Calculated properties

cubic Ba2Os2O7 [#227] / r²SCAN (remark: doubtful) / formation energy per atom: -1.73 eV per atom
monoclinic C18H14N2O2S2 [#14] / optB88-vdW (remark: doubtful: it includes the strain energy of another functional's geometry) / formation energy per atom: -0.11 eV per atom
rhombohedral In13C2 [#166] / PET-OMat-S (machine-learned potential) / formation energy per atom: 0.38 eV per atom
tetragonal MnSi2 [#123] / PET-OMat-S (machine-learned potential) / formation energy per atom: -0.11 eV per atom
ZnV2O4 [I41/amd] / WC (remark: doubtful: it includes the strain energy of another functional's geometry) / formation energy per atom: -2.08 eV per atom
hexagonal Zr9Mo4Fe [#194] / GGA-PBE / formation energy per atom: -0.09 eV per atom
hexagonal Fe3In [#194] / SevenNet-0 (machine-learned potential) / formation energy per atom: 0.05 eV per atom
tetragonal Pd2Ni [#139], ferromagnetic order / HSE (remark: doubtful: it includes the strain energy of another functional's geometry) / formation energy per atom: -0.23 eV per atom